{"formula": "gas-phase reaction SiF3(acac) → SiF2(acac) + F", "case": "acac: acetylacetonato", "xc": "PBE0-D3(BJ)", "bond dissociation enthalpy (BDE) at 298 K [kJ/mol]": 472.2, "entropy of reaction, ΔS_rxn (T = 298 K, P = 1 bar) [J/(mol K)]": 133}
{"formula": "Al-site Cu at the [11̄0] symmetric tilt Σ3 (111) grain boundary in CsCl-type RuAl", "case": "solute concentration at the boundary of 1 atom/0.62 nm²", "xc": "DFT-r2SCAN", "remark": "not checked against measurements; the fracture surfaces are metastable", "Δ(2γ_int) per solute atom in the Rice-Wang model, solute at its most stable site on either fracture surface (negative = embrittling) [eV]": -0.19, "Δ(2γ_int), solute at its most stable site on either fracture surface [J m⁻²]": -0.05, "free-surface segregation energy ΔE_seg^FS in RuAl, relative to the solute on a substitutional bulk site, for the most stable site on either fracture surface (negative = segregation favored) [eV]": -0.84}
{"formula": "HF adsorbed on the hydroxylated monoclinic ZrO₂ (001) surface (7.5 bridging OH/nm²)", "case": "coverage 0.93 per nm², reacted: split into F (on Zr) and H (on O), 1 F-H bond opened", "xc": "ωB97M-V//r2SCAN+rVV10", "remark": "not checked against measurements; other products may be lower", "ΔE_ads, reactive, from the gas phase (exothermic < 0) [eV]": -1.57}
{"formula": "Zr in place of Hf at the 180° domain wall on (010) in polar orthorhombic (Pca21) HfO2", "case": "with the tetragonal pattern reversed and the polar layers in register, which is locally Pbca, at +1% biaxial strain across the polar axis, charge 0, defect at (0, 0, 0) of the non-polar parent's cell, one defect per 53 Å² of wall, wall moving with oxygen crossing the cation plane", "xc": "PBEsol on r2SCAN+rVV10 geometries", "remark": "not checked against measurements", "E_a for the wall step through the defect, easier direction [eV]": 0.836, "energy barrier for the domain wall to step through the defect in the harder direction [eV]": 0.841, "overall activation energy for the domain wall to cross the defect, easier direction [eV]": 0.841, "highest overall energy barrier for domain-wall motion past the defect in the harder direction [eV]": 0.843, "total barrier to moving the same area of domain wall with no defect present [eV]": 0.836}
{"formula": "GaMe3 adsorbed on fluorinated wurtzite ZnO(10-10), with 11.9 F per nm²", "case": "coverage 0.75 per nm², reacted: split into GaC2H6 (on F and O) and CH3 (on Zn), 1 Ga-C bond opened", "xc": "r2SCAN+rVV10", "remark": "not checked against measurements; the surface is metastable, as it has a lower form; other products may be lower", "ΔE_ads, reactive, from the gas phase (exothermic < 0) [eV]": -1.56}
{"formula": "SnI₄(ads) on clean Cu(111)", "case": "coverage 1.14 per nm², reacted: split into SnI2 (on Cu) and 2 × I (on Cu), 2 I-Sn bonds opened", "xc": "r2SCAN+rVV10", "remark": "this method missed its lab check", "ΔE_ads, reactive, from the gas phase (exothermic < 0) [eV]": -5.41}
{"formula": "bare a-InGaZnO₄", "case": "C atom (bonded to 2 H, N and C) of intact adsorbed (3-dimethylaminopropyl)dimethylindium, at a coverage of 0.86/nm²", "xc": "r2SCAN ΔSCF on r2SCAN+rVV10 geometries", "remark": "its lab check passed, but had no case like this; one small patch, and a learned potential made the glass; partly dissociated, with a bond stretched by over 18%; at best metastable, as a reacted form is lower", "C 1s core ionization energy (relative to the vacuum level of the surface with no adsorbate, calibrated using one experimental peak) [eV]": 292.29}
{"formula": "Te on Se's site in free-standing monolayer 1T-SnSe2", "xc": "dielectric-dependent range-separated hybrid r2SCAN", "remark": "one charge is never the lowest in HSE06 (negative U); such values missed their lab check", "trap level E_t − E_v (+2/+1) [eV]": 0.54, "trap depth E_c − E_t (+2/+1) [eV]": 1.82, "vacuum-referenced (+2/+1) charge transition level [eV]": -6.50}
{"formula": "amorphous mixed oxide of indium, gallium and zinc in the atomic proportions 5:1:3", "case": "O atom (bonded to 2 In and 2 Zn; 3.45 Å from the defect) at interstitial H (charge -1; as H on metal; nearest metals Zn at 1.7 Å, In at 1.8 Å, Zn at 2.6 Å, Zn at 3.1 Å and Ga at 3.2 Å)", "xc": "HSE06 on r2SCAN geometries", "remark": "such values missed their lab check; a learned potential made the glass; usually not the lowest form at this charge", "¹⁷O quadrupolar coupling constant C_Q [MHz]": 3.33}
{"formula": "Cl adatom on Ru(0001)", "xc": "transition-state theory on r2SCAN+rVV10", "remark": "this method missed its lab check on barriers; the program warned about an electronic state", "single-path hopping rate in the most favourable direction at 25 °C [s⁻¹]": 1e+09, "single-path hopping rate in the most favourable direction at 100 °C [s⁻¹]": 5.2e+09, "single-path hopping rate in the most favourable direction at 250 °C [s⁻¹]": 3.4e+10, "single-path hopping rate in the most favourable direction at 400 °C [s⁻¹]": 9.6e+10}
{"formula": "gaseous Ti(C6H6)2", "case": "p = 10 Pa, p(N₂) = 100 Pa", "xc": "unimolecular rate theory on ωB97M(2)//PBE0-D3(BJ)", "remark": "the same calculation in ωB97M-V missed its lab check on main-group rates; the fastest channel needs a change of spin, so may be far slower; far from the other functionals; a ground state's spin is unsure", "upper-limit log10 k_tot (k_tot in s⁻¹), single-step unimolecular dissociation, all channels, 100 °C": -28.9, "upper-limit log10 k_tot (k_tot in s⁻¹), single-step unimolecular dissociation, all channels, 200 °C": -18.5, "upper-limit log10 k_tot (k_tot in s⁻¹), single-step unimolecular dissociation, all channels, 300 °C": -11.7, "upper-limit log10 k_tot (k_tot in s⁻¹), single-step unimolecular dissociation, all channels, 400 °C": -7.0, "temperature at which the maximum estimate of the total one-step unimolecular dissociation rate reaches 0.01 s⁻¹ [°C]": 550}
{"formula": "nitrogen substituting for oxygen in amorphous indium gallium zinc oxide (In:Ga:Zn = 1:4:1)", "case": "charge +1, as N bonded to an O, with O bonded to Ga at 1.86 Å, Ga at 2.06 Å, and N bonded to Ga at 1.88 Å, Ga at 1.93 Å, Ga at 1.99 Å", "xc": "DFT-r2SCAN", "remark": "a learned potential made the glass", "d(O–N) [Å]": 1.528, "ω_max of the defect (harmonic, host fixed) [1/cm]": 864, "Bader effective charge of that O [e]": -0.89, "Bader effective charge of that N [e]": -0.96}
{"formula": "amorphous ternary oxide containing indium and zinc in a mole ratio of 5 to 1", "case": "Zn atom (bonded to 4 O at 1.92 to 2.00 Å), defect-free, melt-quenched sample 2", "xc": "r2SCAN with semicore states", "remark": "such values missed their lab check; a learned potential made the glass", "⁶⁷Zn quadrupole coupling constant (C_Q) [MHz]": -21.9}
{"formula": "single Zr atom on freestanding pristine monolayer 1T-HfS₂", "xc": "RPBE on r2SCAN+rVV10 geometries", "remark": "not checked against measurements", "through-plane migration barrier across the sheet from the landing site [eV]": 2.71, "trans-sheet penetration energy barrier measured from the deepest adsorption or binding site [eV]": 2.80}
{"formula": "H/Si₀.₅Ge₀.₅(100)-(2×1) (two H per dimer, one on each atom)", "case": "reaction Ge-H* + PH3 → Ge-PH2* + H2, lateral cell area 1.22 nm², under 10 Pa of gas", "xc": "transition-state theory on r2SCAN+rVV10", "remark": "this method missed its lab check on sticking probabilities; one random arrangement of the alloy; with estimated vibrations", "log10 of the net turnover frequency in s⁻¹ at 150 °C, neglecting competing reactions": -20.9, "log10 of the net turnover frequency in s⁻¹ at 250 °C, neglecting competing reactions": -16.7, "log10 of the net turnover frequency in s⁻¹ at 350 °C, neglecting competing reactions": -13.8, "log10 of the net turnover frequency in s⁻¹ at 450 °C, neglecting competing reactions": -11.7}
{"formula": "gaseous MoFCl3", "case": "name: trichlorofluoromolybdenum", "xc": "ωB97M-V//ωB97X-D3(BJ)", "remark": "the singlet is spin-contaminated, so the true gap is probably about twice this", "relative electronic energy of the singlet (triplet = 0) [eV]": 0.33}
{"formula": "Si(ads) on the CrB-type LuSi(001) surface (Lu/Si termination)", "case": "surface reconstruction not considered", "xc": "RPBE", "remark": "the same calculation in r2SCAN missed its lab check on pure metals' adatoms; this ideal face wouldn't be stable in equilibrium", "activation energy for migration along [100] [eV]": 1.37, "E_m (⊥ [100]) [eV]": 1.65}
{"formula": "TS1 for Ga–P cleavage by H₃PO₄ in the GaP cluster model GaCl₂(H₂O)-PH₂ in aqueous solution", "case": "3 further explicit waters, etchant at 1 mol/L, a path on which the metal first binds the new group; at this point: Ga-O forms", "xc": "ωB97M-V/SMD//B3LYP-D4", "Wiberg index of the scissile Ga–P bond to the leaving group": 0.96, "IAO net charge q(Ga) of the central atom [e]": 0.76, "IAO charge q(P) of the leaving atom [e]": -0.17, "Ga-O Wiberg bond order (forming bond)": 0.20}
{"formula": "Mo(110) with a terrace Cl density of 3.6 per nm²", "case": "etch step *MoCl + *Cl → MoCl2(g) (the Mo is an adatom, and takes Cl from the terrace), surface unit cell of 1.12 nm²", "xc": "rev-vdW-DF2//r2SCAN+rVV10", "remark": "not checked against measurements; a lower path may exist", "kinetic barrier [eV]": 0.85, "reverse barrier from the adsorbed products [eV]": 0.72}
{"formula": "symmetric Σ = 67 (337) [11̄0] tilt boundary in fcc aluminum", "xc": "RPBE", "remark": "the same calculation in r2SCAN missed its lab check; a lower structure may exist; may depend on the cell's size", "GBE (grain boundary energy) [J m⁻²]": 0.347}
{"formula": "monoclinic HfO₂, space group P21/c, doped with cobalt (6.25% of cation sites) and containing 3.12% compensating oxygen vacancies", "case": "stress-free, Hf₃₀Co₂O₆₂ SQS supercell, one configuration", "xc": "r2SCAN+rVV10", "remark": "not checked against measurements", "arithmetic mean of the Voigt and Reuss bulk moduli [GPa]": 198, "G_H [GPa]": 95}
{"formula": "NiAl", "sg": "Pm-3m", "case": "(3 3 -1) surface, unreconstructed, vicinal to (110), second lowest-energy edge termination in PBEsol at midway chemical potentials, whose least coordinated atom is Ni with 7 neighbours, with 0.5 fewer Al atoms per period than the crystal and its terraces would have", "xc": "DFT-PBEsol", "remark": "not checked against measurements", "work function Φ [eV]": 4.71}
{"formula": "dried amorphous SiO₂ substrate with exposed, strained silicon sites and 1.4 × 10¹⁴ free OH groups per cm²", "case": "C atom (bonded to 3 H and Si; C-Si 1.86 Å; one of 2 alike) of intact adsorbed SiMe3(NMe2), at a coverage of 0.69/nm²", "xc": "PBEsol ΔSCF on r2SCAN+rVV10 geometries", "remark": "its lab check passed, but had no case like this; one small patch, and a learned potential made the glass; the surface is metastable, as it has a lower form", "C 1s core ionization energy (relative to the vacuum level of the surface with no adsorbate, calibrated using one experimental peak) [eV]": 290.45}
{"formula": "polar α-In₂Se₃-type monolayer Al₂Se₃ covered with a monolayer of BN", "case": "√7×√7 on √3×√3 cells, rotated by 11°, the polar layer strained to fit, the polar layer's dipole towards BN, which lies on its fourfold side", "xc": "rev-vdW-DF2", "remark": "not checked against measurements", "valence-band maximum (VBM) vs. vacuum above the slab [eV]": -4.938, "CBM vs. vacuum (top surface) [eV]": -3.325}
{"formula": "cubic GaP", "case": "P monovacancy, charge +2, spin 1/2, about C3v symmetry, nucleus: P with 4 Ga at 2.35 to 2.37 Å, 5.77 Å from the atom with the most spin, mean of 6 alike", "xc": "PBEsol on HSE06 geometries", "remark": "this charge is never the stable one", "Voronoi spin population of the atom [electrons]": 0.004}
{"formula": "amorphous mixed oxide of indium, gallium and zinc in the atomic proportions 1:2:1", "case": "O atom (bonded to 1 In, 2 Ga and 1 Zn; 2.79 Å from the defect) at an O vacancy holding two H (charge +2; as one H on metal and a hydroxyl; the missing O was bonded to 1 In, 2 Ga and 1 Zn; nearest metals Zn at 1.8 Å, In at 2.0 Å, Ga at 2.4 Å, Ga at 2.8 Å and Ga at 3.2 Å)", "xc": "DFT-r2SCAN", "remark": "such values missed their lab check; a learned potential made the glass; includes a lasting rearrangement of the glass; the sign means little, as η is near 1", "¹⁷O quadrupolar coupling constant C_Q [MHz]": -2.61, "η (EFG)": 0.94}
{"formula": "a-Si₃N₄ slab terminated by NH₂ (4.3 nm⁻²) and NH (4.3 nm⁻²)", "case": "reaction N-H* + HfCp(NMe2)3 → N-Hf(C5H5)(NMe2)2* + HNMe2 (HfCp(NMe2)3 = (cyclopentadienyl)tris(dimethylamido)hafnium) at a full inhibitor layer of butyltrihydroxysilane (bound by Si(nBu)(OH)3 + NH2* → SiC4H11O3* + NH3; 3.4 per nm²), less one molecule per cell,, 1.16 nm² surface unit cell", "xc": "r2SCAN+rVV10", "remark": "not checked against measurements; an unconfirmed saddle; its edge-sharing tetrahedra may be unusually reactive; one patch of a glass that a learned potential made; the reference layer relaxed to a lower form; the slab has a lower form", "transition-state energy referenced to the reactants at infinite separation [eV]": 1.10, "activation barrier relative to the adsorbed state [eV]": 2.22, "TS energy on the inhibited surface relative to that on the uninhibited surface, each at its best site [eV]": 1.58}
{"formula": "second transition state of F⁻ attack on the SiBN model cluster Si(NH₂)₃-NHBH₂ in aqueous solution (Si–N cleavage pathway)", "case": "3 further explicit waters, etchant at 1 mol/L, associative path; at this point: Si-N breaks and H transfer", "xc": "B3LYP-D4/C-PCM", "distance between the central Si and the leaving N [Å]": 2.158, "magnitude of the imaginary vibrational frequency [1/cm]": 678}
{"formula": "an isolated pair of neutral W and Tl atoms", "case": "lowest electronic state found, relative to the separate atoms", "xc": "scalar-relativistic CCSD(T)", "remark": "not checked against measurements; lacks spin-orbit coupling, which matters here; less sure, as one determinant describes the pair poorly", "interaction energy at a separation of 1.4 Å [eV]": 62.61, "interaction energy at a separation of 1.5 Å [eV]": 41.68, "interaction energy at a separation of 2 Å [eV]": 4.577}
{"formula": "gas-phase dissociation Ir(EtCp)(CO)⁺ → Ir(EtCp)⁺ + CO", "xc": "ωB97M-V//ωB97X-D3(BJ)", "remark": "not checked against measurements", "dissociation energy D_0 [eV]": 2.32}
{"formula": "rock salt GaN with Ti on 12.5% of the cation sites and compensating vacancies on 4.17% of the cation sites", "case": "stress-free, one quasi-random Ga40Ti6N48 cell", "xc": "DFT-r2SCAN", "remark": "not checked against measurements", "a-axis length [Å]": 4.225}
{"formula": "F interstitial in amorphous Ga-Zn-O (Ga:Zn = 5:1)", "case": "fluoride site in the -1 state, F bound to 2 Ga (1.96, 2.00 Å), E_F at the CB edge, ref. ½F₂", "xc": "HISS", "remark": "a learned potential made the glass; not checked against measurements; one site in one model", "defect formation energy, q = -1 [eV]": -4.09}